Simulation summary

* NH3 adsorbed on Al/Co-terminated CoAl(110) precovered with 6.6 Al(CH3) per nm², 0.91 nm² cell: rev-vdW-DF2 (remark: this method missed its lab check on clean surfaces) surface binding energy of the adsorbate, E_b (negative if bound) -0.36 eV, coverage-induced change in adsorption energy from the clean surface (positive if weaker) 0.58 eV
* Ta diffusion along the (11-21)[1-100] symmetric tilt grain boundary in hcp Ru: RPBE (remark: the same calculation in r2SCAN missed its lab check) segregation energy from the Ru lattice interior, most stable bulk site as reference (negative = stable segregation) -0.30 eV
* the gas-phase abstraction W(CH3)6 + OH → W(CH2)(CH3)5 + H2O: PBE0-D3(BJ)//ωB97X-D3(BJ) (remark: the same calculation in ωB97M-V missed its lab check on activation energies) enthalpy of activation at 298 K (doublet pathway, from separated reactants) -20.2 kJ mol⁻¹
* the reaction NH3* + F* → NH2* + HF* on Si/Ti-terminated C54-TiSi2(131) (axes a < b < c): harmonic transition-state theory on RPBE//rev-vdW-DF2 log10 of the forward reaction rate per site in s⁻¹ at unit coverages and 200 °C -5.9, log10 of the forward reaction rate per site in s⁻¹ at unit coverages and 300 °C -2.5, log10 of the forward reaction rate per site in s⁻¹ at unit coverages and 400 °C -0.2, log10 of the site-normalized backward rate constant in s⁻¹ at unit coverages, 300 °C 12.5